We ran r²SCAN on HfFe4Sn in F-43m and found that its total magnetic moment per atom is 1.58 μB/atom.

We ran GGA-PBE on Lu2Pd4ZnIn in P4/mmm and found that its total magnetic moment per atom is 0.00 μB/atom.

When Tl2ScInSe4 in I-42m is calculated with r²SCAN+rVV10, the total magnetic moment per atom is 0.00 μB/atom.

We ran GGA-PBE on MnS2 in Pnnm and found that its total magnetic moment per atom is 0.00 μB/atom.

We ran GGA-PBE on Ag2Be6S7 in I-4m2 and found that its total magnetic moment per atom is 0.00 μB/atom.

When Mg2Rh2Zn3Pb in P6_3/mmc is calculated with r²SCAN, the total magnetic moment per atom is 0.00 μB/atom.

When RbFe(S2O3)2 in C2/m is calculated with r²SCAN+U, the total magnetic moment per atom is 0.00 μB/atom.

We ran r²SCAN on quadruple perovskite CaCu3Mn4O12 and found that its total magnetic moment per atom is 0.45 μB/atom.

When CrO(OH) in P2_13 is calculated with GGA-PBE, the total magnetic moment per atom is 0.00 μB/atom.

We ran r²SCAN on Sc5Mg3Pd2Cd2 in F-43m and found that its total magnetic moment per atom is 0.00 μB/atom.

We ran r²SCAN+U on Mn3FeO4 in I222 (remark: the magnetic order is undecided) and found that its total magnetic moment per atom is 0.00 μB/atom.

When MnSc2O4 in Fd-3m is calculated with GGA-PBE, the total magnetic moment per atom is 0.00 μB/atom.

When Cd4Ga3Al5S16 in R-3m is calculated with r²SCANh, the total magnetic moment per atom is 0.00 μB/atom.

When LaPd3Al2 in P6/mmm is calculated with r²SCAN, the total magnetic moment per atom is 0.00 μB/atom.

We ran r²SCAN+rVV10 on Tl4HgTe3 in I222 and found that its total magnetic moment per atom is 0.00 μB/atom.

When YMn4Ag3 in P4/mmm is calculated with r²SCAN, the total magnetic moment per atom is 0.00 μB/atom.

We ran r²SCAN+U on BiNbO4 in Cc and found that its total magnetic moment per atom is 0.00 μB/atom.

When Na5Fe4O9 in P-3m1 is calculated with r²SCAN+U (remark: the magnetic order is undecided), the total magnetic moment per atom is 0.05 μB/atom.

When NbCo2Pt in I-4m2 is calculated with r²SCAN, the total magnetic moment per atom is 0.56 μB/atom.

We ran r²SCAN on Ta4Be2C3N3 in R-3m and found that its total magnetic moment per atom is 0.00 μB/atom.

We ran r²SCAN+rVV10 on KScTe2 in P6_3/mmc and found that its total magnetic moment per atom is 0.00 μB/atom.

When ZrTiO4 in P2/c is calculated with r²SCAN+rVV10, the total magnetic moment per atom is 0.00 μB/atom.

When ZnTe in P6_3/mmc is calculated with GGA-PBE, the total magnetic moment per atom is 0.00 μB/atom.

We ran r²SCAN+rVV10 on K2Au2SnS4 in P-1 and found that its total magnetic moment per atom is 0.00 μB/atom.